DFT results

Formula	System	Functional	Result
Si(100)(2×1) with H–Si–Si–H dimers after taking up 2.5 × 10¹⁴ HF/cm²	recoil ejection of SiF3 from the surface, 1.18 nm² cell, 0 K, one simulation of a 4.07 eV kick along the outward normal to the whole SiF₃ unit, which is anchored by 1 Si-Si bond and whose Si sits 0.93 Å below the top atom	r2SCAN molecular dynamics	SiF₃ height at 17.8 fs relative to its initial position 0.53 Å; SiF₃ height at 37.3 fs relative to its initial position 1.03 Å; SiF₃ height at 59.8 fs relative to its initial position 1.51 Å; SiF₃ height at 91.3 fs relative to its initial position 2.01 Å; SiF₃ height at 140.8 fs relative to its initial position 2.51 Å
Si0.5Ge0.5(100)-(2×1), with one H on each dimer atom, then modified (H replaced by F: 4.9 per nm²)	recoil ejection of SiF3 from the surface, T = 0 K, supercell area 1.22 nm², one trajectory following a 4.057 eV outward normal recoil of the whole SiF₃ species, with its Si atom 0.89 Å deeper than the topmost atom and 1 Si–Ge bond to the surface	r2SCAN molecular dynamics	SiF₃ height at 17.8 fs relative to its initial position 0.52 Å; SiF₃ height at 37.3 fs relative to its initial position 1.02 Å; SiF₃ height at 59.8 fs relative to its initial position 1.50 Å; SiF₃ height at 91.3 fs relative to its initial position 2.01 Å; SiF₃ height at 133.3 fs relative to its initial position 2.50 Å